Computed values

compound & space group & system & method & result \\
\hline
ScInW2N6 & Pm & -2% biaxial strain in the (100) plane & DFT (LDA) & V/N 13.5 Å³ per atom \\
chalcopyrite zinc tin phosphide & - & +1.6% strain applied along the [001] axis & DFT (r2SCAN) & lowest zone-center optical phonon frequency (negative if imaginary) 86.57 cm⁻¹ \\
Sr2ScSbO6 & C2/m & - & GW (G₀W₀@HSE06) & theoretical VBM–CBM gap 6.78 eV \\
Li2Cd2PSb & R3m & - & SevenNet-0 (machine-learned potential) & modulus of rigidity (Hill average) 15.40 GPa; Hill Young's modulus E$_{H}$ 41.06 GPa; C$_{11}$ 56.49 GPa; C$_{12}$ 30.81 GPa; C$_{13}$ 31.10 GPa; C$_{33}$ 73.24 GPa \\
triclinic Zn$_{3}$CdSb$_{4}$P$_{4}$ & P1 & - & MACE-MPA-0 (machine-learned potential) & formation enthalpy 0.02 eV atom⁻¹ \\
tetragonal La$_{2}$GaNiB$_{2}$N$_{2}$ & P$\bar{4}$m2 & - & DFT (r2SCAN) & ρ 6.927 g/cm3; average nearest-neighbor distance 1.935 Å; lattice parameter along the a axis 3.704 Å; lattice parameter c 7.963 Å; average distance from the Ga site to its 4 nearest neighbors 2.277 Å \\
hexagonal TiAs (titanium arsenide) & P6$_{3}$/mmc & - & HSE03 & electronic DOS in a window of about ±0.2 eV centered on the Fermi energy 0.352 states/eV per atom \\
cubic TiRuFeGe & F$\bar{4}$3m & - & DFT (PBEsol) & V/N 12.7 Å³ per atom \\